When Ni_Pt in Mn3Nb2Pt (space group #166) (on 1 of 4 sublattice sites) is calculated with r2SCAN+rVV10, the substitution energy E_sub is 0.49 eV.
We ran r2SCAN meta-GGA on the strontium titanate(10-11) surface (space group #148) (17.8-Å-thick slab) and found that its electron affinity (EA) is 0.69 eV. In experiments on SrTiO3 (Pm-3m), the electron affinity is 3.9 eV.
We ran HSE06 hybrid DFT on In2AlGaP2As2 (space group P2) and found that its bulk modulus B is 70 GPa.
We ran DFT (PBEsol) on Cd_Al (site 7 of 7) in Al11Cu5 (space group #99) (4.55% Cd doping) and found that its density of states within about 0.4 eV of the Fermi energy is 0.340 states/eV per atom.
When W_In in thortveitite-type indium germanate (on 1 of 6 sublattice sites) is calculated with r2SCAN meta-GGA, the unit cell dimension a is 6.719 Å, the lattice parameter b is 8.812 Å, the c-axis length is 4.905 Å, the ⟨dNN⟩ (dopant site, 6-fold coordination) is 2.099 Å and the relative change in volume per atom is -0.550 %.
When Hg substituting for B in BaB2VO6 (space group R-3) (1 in 8) is calculated with r2SCAN meta-GGA, the unit cell dimension a is 5.055 Å, the c-axis length is 16.85 Å, the ⟨dNN⟩ (dopant site, 3-fold coordination) is 2.226 Å and the relative change in volume per atom is 5.433 %.
We ran DFT (PBEsol) on the Co2MoTi3(101) surface (space group #123) (8.6-Å-thick slab) and found that its density of states within about 0.2 eV of the Fermi energy is 1.106 states/eV per atom.
We ran DFT-LDA on the Co3Si(100) surface (space group #59) (7.9-Å-thick slab) and found that its density of states within about 0.2 eV of the Fermi energy is 1.196 states/eV per atom, its spin polarisation near the Fermi level is -50.56 % and its max. atomic spin moment ms is 1.221 μ_B.